Calculated properties

formula	symmetry	system	method	remark	largest spin moment on one atom [μB]
cubic La2TiCoS6	Fm-3m	-	HSE	doubtful	1.064
cubic Cs2MoNaF6	Fm-3m	ε_biax = +2.4% in the (111) plane, all other strains zero	HSE06@PBE	-	2.465
monoclinic Cu4VMn3O8	C2/m	-	PBE+U	-	4.510
monoclinic Li3Co4SnO8	C2/m	-	PBE+U	-	2.950
Rb6Cr2O7	P21/c	-	PBE+U	-	1.940
CeCo2Ge2	I4/mmm	-	GGA-PBEsol	-	0.347
vanadium ditelluride	-	sheet	GGA-PBE	-	1.080
chromium(III) oxychloride	-	sheet	LDA	doubtful	2.780